DFT results

surface reaction Al(CH3)Cl2_ads → Al(CH3)Cl_ads + Cl_ads on RhAl(110), Al/Rh termination; r²SCAN+rVV10//rev-vdW-DF2 (remark: this method puts whole depositions too far uphill); reaction energy at infinite separation of the adsorbed species -0.06 eV
ZnNi4Zr [F-43m], r2SCAN structure; DFT-PBEsol; areal ballistic conductance for transport normal to the (001) plane 0.428 ×10¹⁵ S/m²; areal ballistic conductance for transport normal to the (110) plane 0.442 ×10¹⁵ S/m²; areal ballistic conductance for transport normal to the (111) plane 0.447 ×10¹⁵ S/m²
wz-Al0.67Sc0.33N with a cation-site Y concentration of 8.33%, (0001) film at +1% biaxial strain, one quasi-random Al28Sc16Y4N48 cell, uniform polarization reversal through the layered hexagonal structure; HSE06 on r²SCAN+rVV10 geometries (remark: not checked against measurements); polarisation switching barrier 164.2 meV per formula unit
SiO2(101) (α-cristobalite, 4.9 single silanols/nm²), band of the bend of OH bonded to Si (the highest in wavenumber of 3 such; one mode per cell) at the reacting site after the step O-SiH2I* + H2O → O-SiH2(OH)* + HI (earlier: SiH2I2 binds at O-H and loses I as HI), 1.6 nm² cell; rev-vdW-DF2 (remark: not checked against measurements; the product may have lower forms); IR intensity per cell with the field normal to the surface 2.0 km/mol
bare TiN(100), RuO4 adsorbed, 1.16 nm² cell; transition-state theory on r²SCAN+rVV10 (remark: not checked against measurements; the adsorbed molecule has a nearly broken bond); activation energy for molecular desorption from the Arrhenius equation at 250 °C 8.67 eV; log10 of the prefactor of molecular desorption in s⁻¹ at 250 °C 17.5; log10 of the first-order rate constant for molecular desorption in s⁻¹ at 150 °C -85.8; log10 of the first-order rate constant for molecular desorption in s⁻¹ at 250 °C -66.1; log10 of the first-order rate constant for molecular desorption in s⁻¹ at 350 °C -52.7; log10 of the first-order rate constant for molecular desorption in s⁻¹ at 450 °C -43.0
amorphous InGaZnO_x (In/Ga/Zn molar ratio 2/1/3), O atom (bonded to 1 Ga and 2 Zn; 2.84 Å from the defect) at an O vacancy (charge +2; the missing O was bonded to 1 In, 1 Ga and 2 Zn; nearest metals Zn at 2.1 Å, Zn at 2.2 Å, In at 2.4 Å, Ga at 2.5 Å and In at 3.0 Å); LAK on r²SCAN geometries (remark: such values missed their lab check; a learned potential made the glass); ¹⁷O C_Q -2.78 MHz
a (101) superlattice of rutile TiO2 and SnO2, 1 and 1 cation planes in turn, stress-free, space group Pc, the ideal rutile cell's axes; DFT-PBEsol (remark: not checked against measurements; the cell is polar, so this may be a frozen ferroelectric's response; undoped rutile TiO2 comes out much too soft); polarization estimated from nominal ionic charges 13.5 μC/cm²
gaseous ZnC7H15NO, the monomer of Zn3(C6H12NO)3(Me)3 (C6H12NO has SMILES CC([O-])=NC(C)(C)C), from the crystal with space group P-1, 2 formula units per primitive cell; rev-vdW-DF2; electric dipole moment 3.27 D
clean W(110) surface, full inhibitor layer of dichlorodimethylsilane (bound by SiMe2Cl2 → SiC2H6* + 2 Cl*), 1.48 nm² cell, 2.0 molecules per nm²; optB88-vdW//r²SCAN+rVV10 (remark: r2SCAN+rVV10 missed its lab check on layers' densities and losses; its electronic state is in doubt); mean energy of reaction per molecule -2.98 eV; adsorption reaction energy of the weakest-bound molecule in the layer (negative = exothermic) -2.86 eV
gas-phase reaction GaEt → GaH + C2H4; transition-state theory on r²SCAN-D4//PBE0-D3(BJ) (remark: not checked against measurements; the saddle lies below the separated products); log10 k∞ (s⁻¹) at 200 °C 2.7; log10 k∞ (s⁻¹) at 300 °C 5.1; log10 k∞ (s⁻¹) at 400 °C 6.7
near-interface O vacancy in SiO2/Si3N4, 0.4 Å into the amorphous SiO2 from interface 1, at a site bonded to 2 Si; DFT-HSE06 (remark: one site in one model; one charge is only metastable; this method missed its lab check); thermodynamic charge-state transition energy (+1/0) measured from the valence band top of amorphous Si3N4 -0.46 eV; trap level (+1/0) below EC of a-Si3N4 4.90 eV; thermodynamic charge-state transition energy (+1/0) measured from the valence band top of amorphous SiO2 1.96 eV; trap level (+1/0) below EC of a-SiO2 5.51 eV
hexafluorobutadiene adsorbed on amorphous Si3N4 with 4.3 NH2 and 4.3 NH per nm², coverage 0.86 per nm², reacted: split into C4F5 (on N) and F (on Si), 1 C-F bond opened; HSE06-D3//r²SCAN+rVV10 (remark: not checked against measurements; one small patch, and a learned potential made the glass; the surface is metastable, as it has a lower form; other products may be lower); adsorption energy with surface reaction, referenced to the gas-phase molecule (exothermic negative) -2.46 eV